With DFT (r2SCAN), we obtain for tetragonal Y$_2$Ni$_2$B$_2$CN (P4mm, no. 99) a mean ε2 over 800–2500 nm (interband only, no Drude term) of 18.

Calculations on tetragonal YMgSn$_2$ (I$\bar{4}$2m, no. 121) with DFT (r2SCAN) yield a mean ε2 over 800–2500 nm (interband only, no Drude term) of 37.

With DFT (r2SCAN), we obtain for Lu2PtSi (Amm2) a mean ε2 over 800–2500 nm (interband only, no Drude term) of 31.

With DFT (r2SCAN), we obtain for MoMnAl2 (P4mm) a mean ε2 over 800–2500 nm (interband only, no Drude term) of 14.

With DFT (r2SCAN), we obtain for orthorhombic SrSn (Pnma, no. 62) a mean ε2 over 800–2500 nm (interband only, no Drude term) of 7.1.

Calculations on La2Pd3InGe4 (P-4m2) with DFT (r2SCAN) yield a mean ε2 over 800–2500 nm (interband only, no Drude term) of 25.

With DFT (r2SCAN), we obtain for tetragonal SrMgGa$_2$Al (I$\bar{4}$m2, no. 119) a mean ε2 over 800–2500 nm (interband only, no Drude term) of 20.

Calculations on rhombohedral Y$_2$NiTe (R3m, no. 160) with r2SCAN+rVV10 yield a mean ε2 over 800–2500 nm (interband only, no Drude term) of 27.